Simulation summary

transition-state theory on r2SCAN+rVV10 gives the reaction HfCl4 → HfCl3* + Cl* at a full inhibitor layer of 1-hexyne (bound by BuCCH → C6H9* + ½ H2; 5.4 per nm²), less one molecule per cell, on W (110), bare (at a gas pressure of 10 Pa, in a 1.48 nm² simulation cell) (remark: not checked against measurements; from a constrained structure, not a true saddle; the top may be a constrained point on the way into the layer; with estimated vibrations) a log10 A (s⁻¹), reaction from the adsorbed state, 250 °C of 11.6.